Simulation summary

At the HSE06 on r²SCAN geometries level, a Ga atom (neighbours O at 1.89, 1.91, 1.92, 1.95 and 1.96 Å; nearest metal Ga at 2.93 Å; 4.8 Å from the defect) at an O vacancy (charge +1; the missing O was bonded to 1 In and 3 Ga; nearest metals Ga at 1.8 Å, Ga at 1.8 Å, Ga at 2.3 Å, In at 2.8 Å and Ga at 3.1 Å) in amorphous indium-gallium oxide (1:2 In:Ga) (remark: a learned potential made the glass; this form is never the stable one in HSE06) shows an atomic s spin population ρs in the PAW sphere of 0.002 electrons, an atomic p spin population (PAW sphere) of 0.002 electrons and a d-orbital spin population in the atom's PAW sphere of 0.001 electrons.